Ca2PbBr6 (P-31m), (10-10) surface, 6.3 Å film by PBEsol -> ionisation energy 6.13 eV
BiGaSe3 (P21/m), (110) surface, 13.9 Å film by r²SCAN -> ionisation energy 6.02 eV
HfNAt (Pmmn), 2D sheet, 1 layer by r2SCAN+rVV10 -> ionisation energy 5.27 eV
Mg3MoN4(001) surface (C2/m), 12.1 Å film by HISS -> ionisation energy 5.18 eV
SbSeCl (P6_3mc), 2D sheet, 1 layer by r2SCAN+D3(BJ) (remark: doubtful) -> ionisation energy 6.85 eV
AlN(110) surface (P4_2/mnm), 9.4 Å film by r²SCAN -> ionisation energy 5.73 eV [expt.: AlN (P63mc): ionisation energy 9.5 eV (air-exposed epitaxial film, unchanged after sputter and anneal, synchrotron ARUPS)]
Cs2In2As2O(010) surface (C2/m), 4.3 Å film by HSEsol -> ionisation energy 2.94 eV
Al5P3As2(010) surface (Cm), 7.8 Å film by mBEEF -> ionisation energy 6.09 eV
AuAlS2(001) surface (C2/c), 8.8 Å film by HSE12s -> ionisation energy 6.40 eV
In7GaSe5S3 (Pm), sheet, 2 layers by HISS (remark: doubtful) -> ionisation energy 6.43 eV
CaIrO4(010) surface (P2_1/c), 5.1 Å film by PBEsol -> ionisation energy 5.44 eV
InGa2AlO6 (C2/c), (010) surface, 9.0 Å film by r2SCAN+rVV10 -> ionisation energy 6.92 eV
BaScAuS3(010) surface (P2_1/m), 3.9 Å film by PBEsol -> ionisation energy 5.31 eV
YScInN3(010) surface (Pmmn), 7.1 Å film by HSE06 -> ionisation energy 4.26 eV
CsHSe, (100) film, about 10 Å thick (on the ordered crystal's own axes), with Rb for the outermost Cs by r²SCAN -> ionisation energy 4.42 eV
Tl2ZnF4(100) surface (I4/mmm), 6.2 Å film by r²SCAN -> ionisation energy 6.17 eV
NiCl2 (P6_3mc), 2D sheet, 3 layers by rVV10 -> ionisation energy 6.82 eV
BaMg2O3(100) surface (Immm), 5.3 Å film by r²SCAN -> ionisation energy 4.23 eV
CdZnSeTe(010) surface (Cc), 4.3 Å film by HISS -> ionisation energy 6.44 eV
CdAlSbSe(11-20) surface (R3m), 6.5 Å film by PBEsol -> ionisation energy 5.27 eV
ScAlN2 (P4/nmm), (100) surface, 12.3 Å film by optB88-vdW -> ionisation energy 4.18 eV
SbP (R3m), 2D sheet, 1 layer by HSE06+D3(BJ) (remark: doubtful) -> ionisation energy 5.73 eV
Rb2PdO2(010) surface (Cmc2_1), 5.6 Å film by PBEsol -> ionisation energy 1.14 eV
KRhSe2(11-20) surface (R3m), 9.6 Å film by PBEsol -> ionisation energy 3.56 eV